| Compound | Space group | System | Method | Result |
|---|---|---|---|---|
| Ag2CdHg3Ga2S8 | P1, triclinic | P = 8 GPa | r²SCAN | ρ 6.646 g/cm³; mean NN distance 2.311 angstrom; average distance from the Hg site to its 4 nearest neighbors 2.515 angstrom |
| RhAl2 | Fm-3m | - | r²SCAN | ρ 5.264 g/cm³; mean NN distance 2.523 angstrom; a 5.828 angstrom; average distance from the Al site to its 4 nearest neighbors 2.523 angstrom |
| NbGeSi2O8 | Pm, monoclinic | - | r²SCAN | ρ 5.318 g/cm³; mean NN distance 1.828 angstrom; a 4.415 angstrom; b lattice parameter 2.775 angstrom; unit-cell parameter c 8.912 angstrom; angle β between the conventional lattice vectors a and c 90.81 ° |
| Ru3Ag2Ni7 | P3m1, trigonal | - | GGA-PBEsol | ρ 10.42 g/cm³; mean NN distance 2.495 angstrom; a 2.630 angstrom; unit-cell parameter c 24.74 angstrom; average distance from the Ni site to its 12 nearest neighbors 2.581 angstrom |
| Ca2MgGeN | P4/mmm, tetragonal | - | r²SCAN | ρ 3.216 g/cm³; mean NN distance 2.438 angstrom; a 4.919 angstrom; unit-cell parameter c 4.078 angstrom; average distance from the Ge site to its 12 nearest neighbors 3.289 angstrom |
| MgHg4Zn3Te8 | P3m1, trigonal | - | HSE | ρ 6.481 g/cm³; mean NN distance 2.737 angstrom; a 4.518 angstrom; unit-cell parameter c 29.62 angstrom; average distance from the Te site to its 4 nearest neighbors 2.772 angstrom |
| TiPbC2 | P3m1, trigonal | - | r2SCAN+rVV10 | ρ 6.828 g/cm³; mean NN distance 2.023 angstrom; a 3.556 angstrom; unit-cell parameter c 24.79 angstrom; mean radius of the first coordination shell around the titanium site 2.049 angstrom |
| ZrSn2Te6 | P-31c, trigonal | - | r2SCAN+D3(BJ) | ρ 6.314 g/cm³; mean NN distance 2.924 angstrom; a 7.262 angstrom; unit-cell parameter c 12.60 angstrom; average distance from the Te site to its 3 nearest neighbors 2.956 angstrom |